Computed values

formula	case	theory	remark	result
NH2-functionalized (101) face of α-cristobalite SiO2 (4.9 groups/nm²)	band of the N-H stretch of weakly hydrogen-bonded NH2 bonded to Hf and Si (the higher in wavenumber of 2 such; one mode per cell) at the reacting site after the step N-H* + Hf(NEtMe)4 → N-Hf(NEtMe)3* + HNEtMe, cell area 1.6 nm²	rev-vdW-DF2	such values missed their lab check in r2SCAN+rVV10; one of several forms of this termination; the product may have lower forms	harmonic wavenumber 3343 cm-1
Si(100)-(2×1) with the dangling bond of each dimer atom saturated by H	band of the rock of CH3 bonded to Al (the higher in wavenumber of 2 such; one mode per cell) at the reacting site after the step Si-H* + AlMe3 → Si-AlMe2* + CH4, cell area 1.2 nm²	r2SCAN+rVV10	the product may have lower forms	harmonic wavenumber 729 cm-1; harmonic wavenumber with D in place of H 605 cm-1
amorphous HfO2 with 6.7 OH/nm²	band of the O-H stretch of hydrogen-bonded OH bonded to two Hf (the lower in wavenumber of 2 such; one mode per cell) at the reacting site after the step O-H* + O-HfCl3* → (O)2HfCl2* + HCl (earlier: HfCl4 binds at O-H and loses Cl as HCl), cell area 1.2 nm²	rev-vdW-DF2	such values missed their lab check in r2SCAN+rVV10; one small patch, and a learned potential made the glass; the product may have lower forms	harmonic wavenumber 3405 cm-1